{"formula": "Pd3GeBi2", "sg": "Cmc21", "xc": "r²SCAN", "R at λ = 450 nm [%]": 59, "R at λ = 550 nm [%]": 61, "R at λ = 633 nm [%]": 62, "R at λ = 650 nm [%]": 63}
{"formula": "C5H10Cl2O2", "sg": "Cc", "xc": "r2SCAN+rVV10", "electron effective mass along [101] [m_0]": 0.78, "electron m* at 2° relative to [10−1] [m_0]": 7.0, "electron mass parallel to the b-axis [m_0]": 13}
{"formula": "CaCuPuSe3", "sg": "Cmcm", "xc": "r²SCAN", "average QTAIM atomic volume of Ca [Å3]": 14.7, "average QTAIM atomic volume of Cu [Å3]": 14.5, "average QTAIM atomic volume of Pu [Å3]": 20.8, "average QTAIM atomic volume of Se [Å3]": 31.7}
{"formula": "K2NaCa2TiSi7O19(OH)", "sg": "P-1", "xc": "r²SCAN", "Vzz at the Na nucleus [×10²¹ V/m²]": 1.72, "electric field gradient asymmetry η at the sodium nucleus": 0.98, "abs(CQ) for Na [MHz]": 4.32, "highest zero-field quadrupole resonance frequency of the Na nuclei [MHz]": 2.48, "Vzz at the Ti nucleus [×10²¹ V/m²]": -1.65, "electric field gradient asymmetry η at the titanium nucleus": 0.41}
{"formula": "RhPt9Ga2", "sg": "P4/mmm", "xc": "r²SCAN", "number of electrons in occupied 4p states per Ga atom": 2.1, "centre of gravity of the occupied Ga 4p states with respect to the Fermi energy [eV]": -5.11}
{"formula": "LiGeBS4", "sg": "I-4", "xc": "r²SCAN", "NN B–S separation [Å]": 1.93, "NN Ge–S separation [Å]": 2.24, "NN Li–S separation [Å]": 2.43}
{"formula": "HfZr3Sb2As2", "sg": "P3m1", "xc": "r²SCAN", "remark": "metallic, and in good metals electrons carry most of the heat", "B/G ratio": 1.80, "longitudinal speed of sound [km s⁻¹]": 5.03, "transverse sound velocity [km s⁻¹]": 2.84, "vm [km s⁻¹]": 3.16, "ΘD [K]": 335, "minimum lattice thermal conductivity κ_min [W m⁻¹ K⁻¹]": 0.75}
{"formula": "NbNiIrAl", "sg": "I-4m2", "xc": "r²SCAN", "real part of the dielectric constant at a wavelength of 633 nm": 5.2, "absorptive part ε2 of the complex permittivity for 633 nm light": 31}
{"formula": "Sr3YZn4", "sg": "P4/mmm", "xc": "r²SCAN", "remark": "metallic, and in good metals electrons carry most of the heat", "B/G ratio": 1.51, "longitudinal speed of sound [km s⁻¹]": 3.73, "transverse sound velocity [km s⁻¹]": 2.22, "vm [km s⁻¹]": 2.45, "ΘD [K]": 243, "minimum lattice thermal conductivity κ_min [W m⁻¹ K⁻¹]": 0.50}
{"formula": "GdGaI", "sg": "P-3m1", "xc": "r2SCAN+rVV10", "DOS at EF with SOC [per eV per atom]": 0.11}
{"formula": "LaAgAuAl2", "sg": "I-4m2", "xc": "r²SCAN", "stiffness coefficient c11 [GPa]": 140, "stiffness coefficient c12 [GPa]": 48.2, "stiffness coefficient c13 [GPa]": 75.7, "stiffness coefficient c33 [GPa]": 128, "stiffness coefficient c44 [GPa]": 39.7, "stiffness coefficient c66 [GPa]": 29.1}
{"formula": "Ni2Rh3Ir2", "sg": "P-1", "xc": "r²SCAN", "average volume per atom [Å^3/atom]": 13.1}
{"formula": "usovite-type Ba2CaCoV2F14", "xc": "r2SCAN+U", "stiffness coefficient c11 [GPa]": 100, "stiffness coefficient c12 [GPa]": 52.9, "stiffness coefficient c13 [GPa]": 39.0, "stiffness coefficient c22 [GPa]": 112, "stiffness coefficient c23 [GPa]": 47.5, "stiffness coefficient c33 [GPa]": 116}
{"formula": "SrYMgIn", "sg": "P4mm", "xc": "r²SCAN", "on-site magnetic moment m_Y [μ_B]": 0.07}
{"formula": "Ta2NbS6", "sg": "C2/m", "xc": "r2SCAN+rVV10", "Vzz at the Ta nucleus [×10²¹ V/m²]": -14.2, "electric field gradient asymmetry η at the tantalum nucleus": 0.09, "abs(CQ) for Ta [MHz]": 1090, "highest zero-field quadrupole resonance frequency of the Ta nuclei [MHz]": 233, "Vzz at the Nb nucleus [×10²¹ V/m²]": -6.04, "electric field gradient asymmetry η at the niobium nucleus": 0.55}
{"formula": "TaW8", "sg": "I4/mmm", "xc": "r²SCAN", "E_f [eV atom⁻¹]": -0.05}
{"formula": "CaTiVO5", "sg": "C2/c", "xc": "r2SCAN+U", "m*_DOS (electrons) [m_0]": 0.76, "effective density of states for electrons at T = 300 K [per cm³]": 1.7e+19, "energy of the next same-spin conduction band above the lowest conduction band [eV]": 0.49, "spin splitting between the conduction band edges [eV]": 0.47, "hole effective mass [m_0]": 2.6, "DOS effective mass m*_DOS (holes) [m_0]": 2.0}
{"formula": "C2H5NaO6P2Zn", "sg": "P21/c", "xc": "HSE06", "calculated direct gap Eg^dir [eV]": 6.75, "calculated fundamental gap including spin–orbit effects [eV]": 6.58}
{"formula": "Mn8Ru", "sg": "I4/mmm", "xc": "r²SCAN", "real part of the dielectric constant at a wavelength of 633 nm": 5.2, "absorptive part ε2 of the complex permittivity for 633 nm light": 27}
{"formula": "Tl3LaPu2Se6", "sg": "C2/m", "xc": "r2SCAN+rVV10", "average volume per atom [Å^3/atom]": 30.5}
{"formula": "Ba2Sr6Cu3Co5O24", "sg": "P2", "xc": "r2SCAN+U", "D(EF) [per eV per atom]": 0.40}
{"formula": "TaZn2Ga4", "sg": "I4/mmm", "xc": "r²SCAN", "remark": "metallic, and in good metals electrons carry most of the heat", "B/G ratio": 1.64, "longitudinal speed of sound [km s⁻¹]": 4.80, "transverse sound velocity [km s⁻¹]": 2.78, "vm [km s⁻¹]": 3.09, "ΘD [K]": 360, "minimum lattice thermal conductivity κ_min [W m⁻¹ K⁻¹]": 0.88}
{"formula": "Cs3PmTm2Te6", "sg": "C2/m", "xc": "r2SCAN+rVV10 shifted to the HSE06 gap", "index of refraction at 589 nm for light polarized perpendicular to the ab-plane": 2.62, "RI at 589 nm (along b)": 2.82, "refractive index along the a axis at 589 nm": 2.82}
{"formula": "La2CrTaN5", "sg": "P21", "xc": "r²SCAN", "average QTAIM charge of La [e]": 1.92, "average QTAIM charge of Cr [e]": 1.62, "average QTAIM charge of Ta [e]": 2.46, "average QTAIM charge of N [e]": -1.58}
{"formula": "KTl3Ce2Se6", "sg": "C2/m", "xc": "r2SCAN+rVV10", "average QTAIM charge of K [e]": 0.79, "average QTAIM charge of Tl [e]": 0.56, "average QTAIM charge of Ce [e]": 1.82, "average QTAIM charge of Se [e]": -1.02}
{"formula": "CePtGa3", "sg": "I4mm", "xc": "r²SCAN", "average volume per atom [Å^3/atom]": 19.6}
{"formula": "Ba2RhAs", "sg": "Amm2", "xc": "r2SCAN+rVV10", "number of electrons in occupied 4p states per As atom": 4.5, "centre of gravity of the occupied As 4p states with respect to the Fermi energy [eV]": -2.76}
{"formula": "C6H7CdI2NO", "sg": "P-1", "xc": "r2SCAN+rVV10", "B/G ratio": 2.19, "longitudinal speed of sound [km s⁻¹]": 2.44, "transverse sound velocity [km s⁻¹]": 1.30, "vm [km s⁻¹]": 1.45, "ΘD [K]": 176, "minimum lattice thermal conductivity κ_min [W m⁻¹ K⁻¹]": 0.47}
{"formula": "Sc3MgAl2", "sg": "P4/mmm", "xc": "r²SCAN", "bulk elastic modulus [GPa]": 69}
{"formula": "Ag5Zn7", "sg": "C2/m", "xc": "r²SCAN", "NN Ag–Zn separation [Å]": 2.69, "shortest Zn–Zn distance [Å]": 2.72}
{"formula": "CdSnBi2", "sg": "Fm-3m", "xc": "r2SCAN+rVV10", "D(EF) [per eV per atom]": 0.47}
{"formula": "SrRuTaO6", "sg": "P312", "xc": "r²SCAN", "Curie–Weiss temperature [K]": -71}